First-principles data

compound & space group & theory & c$_{44}$ [GPa] & Poisson's ratio (Voigt–Reuss–Hill average) & polycrystalline P-wave velocity [km/s] & polycrystalline shear wave velocity [km/s] & Debye characteristic temperature from elastic data [K] \\
\hline
tetragonal AuZnNi$_{8}$Mg$_{2}$ & P$\bar{4}$m2 & PET-OMat-S (machine-learned potential) & 68.20 & 0.320 & 5.146 & 2.650 & 377.6 \\